Computed values

At the transition-state theory with Eckart tunneling on ωB97M-V//ωB97X-D3(BJ) level, the gas-phase oxidative addition Co(CO)3 + HI → CoHI(CO)3 (remark: this method missed its lab check on rates; overstated, as the saddle lies below the reactants; may be far slower at low pressure) shows a log10 of the reaction efficiency k/k_coll at 100 °C in the high-pressure limit of -0.5, a log10 of the reaction efficiency k/k_coll at 200 °C in the high-pressure limit of -1.0, a log10 of the reaction efficiency k/k_coll at 300 °C in the high-pressure limit of -1.4 and a log10 of the reaction efficiency k/k_coll at 400 °C in the high-pressure limit of -1.6.
According to a collision-limit estimate on ωB97M(2)//PBE0-D3(BJ), the gas-phase reaction SiCl2(NH2)2 → SiCl2(NH2) + NH2 (remark: not checked against measurements) has a log10 of an upper bound on the high-pressure rate constant in s⁻¹ at 200 °C of -33.2, a log10 of an upper bound on the high-pressure rate constant in s⁻¹ at 300 °C of -24.1 and a log10 of an upper bound on the high-pressure rate constant in s⁻¹ at 400 °C of -17.8.
At the r2SCAN-D4//ωB97X-D3(BJ) level, the gas-phase dissociative electron attachment e⁻ + PH2Ph → PH2 + Ph⁻ (remark: not checked against measurements) shows a minimum energy thermochemically required for the reaction at 0 K of 2.34 eV.
At the ωB97X-D3(BJ) level, gaseous WMe6 (name: hexamethyltungsten) shows a W Hirshfeld charge of 0.64 e, a lowest sum of Hirshfeld atomic charges over one CH3 ligand of -0.11 e and a most positive Hirshfeld charge of an individual coordinated methyl group of -0.10 e.
At the PBE0-D3(BJ)//ωB97X-D3(BJ) level, the exchange reaction SiHCl₃(g) + Al(C₂H₅)₃(g) → SiHCl₂CH₂CH₃(g) + Al(C₂H₅)₂Cl(g) (remark: not checked against measurements) shows an activation enthalpy at 298 K relative to the separated reactants on the singlet surface of 39.2 kJ mol⁻¹.
At the RPBE-D3//r2SCAN+rVV10 level, trimethyl(pyrrolidino)silane adsorbed on amorphous SiO2 with 4.1 Si-CH3 per nm² (coverage 0.69 per nm², intact) (remark: not checked against measurements; one small patch, and a learned potential made the glass) shows an E_ads (negative for stable adsorption) of -0.71 eV.
According to CCSD(T)//ωB97X-D3(BJ), dissociative electron ionisation of an isolated SiF₃(NH₃) molecule into SiF₃⁺, neutral NH₃ and 2 outgoing electrons (remark: not checked against measurements) has a minimum energy thermochemically required for the reaction at 0 K of 9.47 eV.
At the HSE06 hybrid DFT level, Mo on Si's site in diamond cubic Si (Fd-3m) (in its lowest form at each charge) (remark: a charge isn't stable at this strain) shows an E_f(ε) − E_f(0) for charge state q = -1 with EF at the VBM, biaxial strain ε = -2% in the (001) plane, most favorable orientation of -106 meV, an E_f(ε) − E_f(0) for charge state q = -1 with EF at the VBM, biaxial strain ε = +2% in the (001) plane, most favorable orientation of -295 meV and a strain-induced shift in formation energy for the lowest-energy defect orientation, uniaxial stress along [110], +1% strain, q = -1, EF = E_VBM of -66 meV.
At the r2SCAN+rVV10 level, substitutional O on the B site (O_B) in freestanding monolayer h-BN (remark: the same atoms are lower as another defect; such values missed their lab check) shows a donor level (+/0) above Ev of -0.24 eV, a defect level ε(+1/0) with respect to the vacuum level of -6.28 eV, an acceptor level (0/-) above Ev of 3.06 eV and a defect level ε(0/-1) with respect to the vacuum level of -2.98 eV.
According to rev-vdW-DF2, the reaction Ru(C2H5)Cp(CO)* → Ru(C2H5)(CO)* + (Cp)* on Ru(10-15) (remark: this method puts whole depositions too far uphill) has a ΔE of reaction with adsorbates at infinite separation of -0.40 eV.
At the DFT (PBEsol) level, ε-Au₃In (with the a axis shorter than b) (remark: not checked against measurements) shows a ballistic conductance per unit area across the (001) plane of 0.717 ×10¹⁵ S/m², a ballistic conductance per unit area across the (100) plane of 0.846 ×10¹⁵ S/m², a ballistic conductance per unit area across the (010) plane of 0.811 ×10¹⁵ S/m², a ballistic conductance per unit area across the (110) plane of 0.850 ×10¹⁵ S/m², a ballistic conductance per unit area across the (101) plane of 0.809 ×10¹⁵ S/m² and a ballistic conductance per unit area across the (011) plane of 0.774 ×10¹⁵ S/m².
At the r2SCAN+rVV10 level, the reaction Be (adatom) + Al (top layer) → Be (top layer) + Al (adatom) (an adatom's exchange into the top layer) on AlAs(110) clean surface (1.36 nm² cell) shows a ZPE contribution to the activation energy of -0.01 eV and a difference in zero-point energy between products and reactants (products minus reactants) of -0.01 eV.
According to optB88-vdW on rev-vdW-DF2 geometries, an ordered monolayer of the thiol C2H6S (R-SH → RS* + ½ H2, R = ethyl) on (0001) face of bare cobalt (3.81 molecules per nm², 1 per cell) (remark: not checked against measurements; uncertain by about 0.2 μB) has a coating-induced spin moment change of the ferromagnetic slab of -0.6 μB per molecule.
According to TASK on r2SCAN+rVV10 geometries, Br-doped 2H-MoSe₂ (P63/mmc) with 1.56% of Se sites substituted (5.0×10²⁰ cm⁻³) (bulk layered crystal, periodic array of neutral dopants, at the undoped r2SCAN+rVV10 lattice, no spin-orbit coupling) (remark: not checked against measurements; its carriers are neither clearly free nor bound; the conduction band edge is ill-defined) has a shift on doping of the fourth-lowest level into which the conduction band edge splits (majority spin) of 0.064 eV and a spectral weight of the fourth-lowest level into which the conduction band edge splits (majority spin) of 16 %.
According to LAK on r2SCAN geometries, a Zn atom (bonded to 4 O; 3.27 Å from the defect) at interstitial H (charge -1; as H on metal; nearest metals Zn at 1.6 Å, Zn at 1.7 Å, Ga at 2.8 Å, Zn at 3.3 Å and Ga at 3.3 Å) in amorphous In-Ga-Zn oxide (In:Ga:Zn = 2:1:2) (remark: such values missed their lab check; a learned potential made the glass; usually not the lowest form at this charge) has a C_Q(⁶⁷Zn) of 26.0 MHz.
At the r2SCAN+rVV10 level, the Si₂Cl₆/Ge(100) adsorption system, bare p(2×2) substrate with buckled dimers (coverage 0.78 per nm², intact) (remark: this method missed its lab check; at best metastable, as a reacted form is lower in r2SCAN+rVV10) shows an E_ads (negative for stable adsorption) of -0.70 eV.
According to r2SCAN meta-GGA, an O atom (bonded to 3 In; to 4 In without the defect; 2.37 Å from the defect) at an O vacancy holding one H (charge +1; as H on metal; the missing O was bonded to 2 In and 1 Zn; nearest metals In at 1.9 Å, Zn at 2.3 Å, In at 2.6 Å, Ga at 2.9 Å and Ga at 3.3 Å) in amorphous indium gallium zinc oxide with an atomic ratio of In:Ga:Zn = 3:2:1 (remark: not checked against measurements; a learned potential made the glass; includes a lasting rearrangement of the glass; without the cell's charged background, about 0.2 eV higher per unit of positive charge; with the core hole its sign may differ) has an initial-state ΔBE(O 1s) vs. the O mean in the defect-free film of 0.75 eV and an initial-state ΔBE(O 1s) vs. the same atom without the defect of 0.23 eV.
According to transition-state theory on rev-vdW-DF2//r2SCAN+rVV10, (cyclopentadienyl)tris(dimethylamido)hafnium adsorbed on a full inhibitor layer of acetic acid (bound by AcOH + OH* → C2H3O2* + H2O; 6.7 per nm²) on amorphous HfO₂ with 6.7×10¹⁴ OH/cm² (1.19 nm² cell) (remark: not checked against measurements; one patch of a glass that a learned potential made; with estimated vibrations) has an Arrhenius desorption activation energy of the intact molecule at 250 °C of 0.69 eV, a log10 of the rate coefficient for molecular desorption in s⁻¹ at 150 °C of 10.9 and a log10 of the rate coefficient for molecular desorption in s⁻¹ at 250 °C of 12.5.
According to HISS, a vacant O site with sulfur introduced, located close to where amorphous Al₂O₃ meets the (001) face of bixbyite In₂O₃ (0.1 Å into the amorphous Al2O3 from interface 1) (remark: one site in one model; a nearby site is lower; a lower state of another sort isn't counted; a lower structure may be missing; not checked against measurements) has an Eb(S) at constant q = +2 (vs. free S atom, Eb > 0 means bound) of 1.31 eV, an energy needed to detach the bound S as a free atom when EF lies at the bixbyite In₂O₃ valence band maximum (VBM) of 1.31 eV and a binding energy relative to an isolated S atom with the Fermi level at midgap of bixbyite In₂O₃ (positive = bound) of 1.31 eV.
According to r2SCAN+rVV10, MoO2Cl2 adsorbed on a full inhibitor layer of hexamethyldisilazane (bound by SiMe3(NHSiMe3) → SiC3H10N* + SiC3H9*; 1.3 per nm²) on bare Mo(110) (1.54 nm² cell) (remark: not checked against measurements; the adsorbed precursor is ionized, so this holds only at about one per cell) has a ΔE_ads for the molecularly adsorbed state (negative = stable) of -0.61 eV.
At the PBE0-D3(BJ)//ωB97X-D3(BJ) level, the electron-induced heterolytic cleavage BrNO → NBr⁺ + O⁻ in the gas phase (remark: not checked against measurements) shows a minimum energy thermochemically required for the reaction at 0 K of 14.63 eV.
According to HSE06 hybrid DFT, O vacancy with 2 added H atoms near the amorphous HfO₂/amorphous InGa₃Zn₂O₈ interface (1.4 Å into the amorphous InGa3Zn2O8 from interface 1) (remark: one site in one model; this method missed its lab check) has a Fermi-contact term A_iso for In-115, atom of highest spin density, q = +1 of 2311.3 MHz.
At the r2SCAN + Boltzmann transport with a constant mean free path level, Zr₅Sb₃Se (P6₃/mcm) (r2SCAN structure) (remark: this method missed its lab check) shows an apparent carrier conc. n_Hall at 295 K (from magnitude of avg. RH) of 3.16 ×10²² cm⁻³ and a Hall mobility μH at 295 K per nanometer of mean free path of 0.989 cm²/Vs.
At the ωB97X-D3(BJ) level, gaseous WCl2Br3 (name: tribromodichlorotungsten) shows a W Hirshfeld charge of 0.44 e, a least positive Hirshfeld charge at a single Cl center of -0.16 e, a maximum Cl partial atomic charge (Hirshfeld) of -0.03 e, a least positive Hirshfeld charge at a single Br center of -0.14 e, a maximum Br partial atomic charge (Hirshfeld) of -0.05 e and a W Hirshfeld spin population of 0.77.
At the PBEsol on r2SCAN geometries level, an extra Rh atom in amorphous Ru72B28 (relaxed from the largest voids, mean over sites) (remark: the same calculation in r2SCAN missed its lab check; a learned potential made the glass; other atoms move most in some hops; single hops understate the barrier to diffusion) shows a minimum migration energy for one hop of 1.60 eV.
According to HSE06 hybrid DFT, O interstitial near the amorphous HfO₂/amorphous InGaZnO₄ interface (1.4 Å into the amorphous InGaZnO4 from interface 1, bonded to 1 O at charge +2, bonded to 1 Ga + 3 Zn at charge -2) (remark: one site in one model; the glass itself may hold the carrier; includes a wider rearrangement of the stack; the defect moves or rebonds away from this site; this method missed its lab check) has an ε(0/-2) − E_VBM, a-InGaZnO₄ of 2.21 eV, a thermodynamic transition level (0/-2), energy below the conduction band minimum of amorphous InGaZnO₄ of 0.42 eV, an ε(0/-2) − E_VBM, a-HfO₂ of 1.95 eV and a thermodynamic transition level (0/-2), energy below the conduction band minimum of amorphous HfO₂ of 3.61 eV.
According to LAK on r2SCAN geometries, a Ga atom (bonded to 4 O; 3.37 Å from the defect) at an O vacancy (charge 0; the missing O was bonded to 3 In and 1 Ga; nearest metals In at 1.7 Å, In at 2.0 Å, Ga at 2.2 Å, In at 2.7 Å and Ga at 3.3 Å) in amorphous InGaO_x (In/Ga = 2/1) (remark: such values missed their lab check; a learned potential made the glass; includes a lasting rearrangement of the glass) has a ⁷¹Ga NMR quadrupolar coupling parameter C_Q of 25.9 MHz.
At the r2SCAN+rVV10 level, a free-standing (112) film of 6 cation layers cut from anatase (I41/amd) TiO2 (bare) (remark: not checked against measurements) shows an average bond distance in metal layer 1 counting inward from the surface (mean of top and bottom) of 1.855 Å, an average bond distance in metal layer 2 counting inward from the surface (mean of top and bottom) of 1.938 Å and an average bond distance in metal layer 3 counting inward from the surface (mean of top and bottom) of 1.944 Å.
According to rev-vdW-DF2//r2SCAN+rVV10, GaEt3 adsorbed on Si0.5Ge0.5(100)-(2×1), with one Cl on each dimer atom (coverage 0.82 per nm², reacted: split into GaC4H10Cl (with Cl from the surface, on Cl) and C2H5 (on Ge), 1 Ga-C bond opened) (remark: not checked against measurements; one random arrangement of the alloy; other products may be lower) has a reactive adsorption energy relative to the gas-phase molecule (negative = exothermic) of -1.45 eV.
At the LAK + Boltzmann transport with a constant mean free path level, Sc3TlC (Pm-3m) (r2SCAN structure) (remark: not checked against measurements; its Fermi surface is small, so slight doping could change this greatly) shows a transverse orbital magnetoresistance Δρ/ρ at Bλ = 100 T nm (averaged over three axes) of 6.1 %, a transverse orbital magnetoresistance Δρ/ρ at Bλ = 1000 T nm (averaged over three axes) of 220 %, an orbital Δρ/ρ (B ∥ I, three-axis average, Bℓ = 100 T nm) of 1.6 % and an orbital Δρ/ρ (B ∥ I, three-axis average, Bℓ = 1000 T nm) of 13 %.
At the DFT (PBEsol) level, ZrO₂, tetragonal, S.G. P42/nmc, cation sites 3.12% Sc and 3.12% Ta (stress-free, one quasi-random Zr30ScTaO64 cell) (remark: the same calculation in r2SCAN+rVV10 missed its lab check) shows a total energy relative to the ferroelectric orthorhombic phase (Pca21) of 28.9 meV per formula unit.
At the transition-state theory on rev-vdW-DF2//r2SCAN+rVV10 (no better than guessing on published processes) level, the initial uptake of bis(ethylcyclopentadienyl)ruthenium after the inhibitor bis(dimethylamino)dimethylsilane (100 Pa; a full layer wherever it stays) on clean (0001) surface of ruthenium versus AlN(0001) with 3/4 ML of NH₂ and 1/4 ML of NH₃ bound atop the surface Al atoms (precursor at 10 Pa) (remark: this method missed its lab check on sticking probabilities; first steps on ideal surfaces, not a film's selectivity; this approach missed its lab check on selectivity; uptake on AlN may be too low; uptake on Ru(0001) is rough) shows a lg of the substrate-to-substrate uptake rate ratio, Ru(0001) divided by AlN, T = 150 °C of 30.3, a lg of the substrate-to-substrate uptake rate ratio, Ru(0001) divided by AlN, T = 250 °C of 24.3 and a lg of the substrate-to-substrate uptake rate ratio, Ru(0001) divided by AlN, T = 350 °C of 20.2.